Formula  Symmetry  Theory  Remark  Total magnetic moment per atom [Bohr magnetons per atom]
CdRh3S2Th  #166  PBE  -  0.00
NiPd3  #62  r2SCAN  -  0.49
B3Pt4  #12  r2SCAN  -  0.00
AgBr6PtRb2  #2  HSEsol  -  0.00
AgBaScSe3  #63  r2SCAN+rVV10  -  0.00
Cl6CsFr2Sc  #14  r2SCAN+rVV10  -  0.00
Co2Cs3O5  #19  r2SCAN+U  -  0.10
Br3IMo  #2  r2SCAN+rVV10  -  0.00
FeLi3O8P2  #12  r2SCAN+U  -  0.00
Nb2Os3Ti  #123  r2SCAN  -  0.00
Cl6CrW  #146  r2SCAN+U  -  0.50
NiGe  P4/nmm  r2SCAN  -  0.00
BaF6Mg2  #227  r2SCAN  -  0.00
BeAl2O4  Fd-3m  r2SCAN  -  0.00
Li3MnNi3O8  #12  r2SCAN  the magnetic order is undecided  0.00
MoS2Ta3  #99  r2SCAN+rVV10  -  0.00
BaPtTe  P63/mmc  r2SCAN  -  0.00
Re2CoRu  Pmm2  r2SCAN  -  0.00
Be2CO4  #122  PBE  -  0.00
C6N6NiPt  #225  r2SCAN+rVV10  -  0.00
AuBe2  #139  r2SCAN  -  0.00
Zn4Sn3ON6  I-4m2  r2SCAN  -  0.00
B2BaO5Pd  #5  r2SCAN  -  0.00
BiBr4In  #88  optB86b-vdW  -  0.00
O4SrTaTl  #63  HSE06  -  0.00
ideal beta-cristobalite GeO2  Fd-3m  HSE06  -  0.00
Cl3K  #166  r2SCAN  -  0.00
CeCr4O12Pt3  #204  r2SCAN+U  -  0.50
CoTa8Te  #129  r2SCAN+rVV10  -  0.13
Ca4SbAsO  I4mm  r2SCAN+rVV10  -  0.00
HNi  #216  PBE  -  0.00
MnAl3O6  P-1  PBE  -  0.00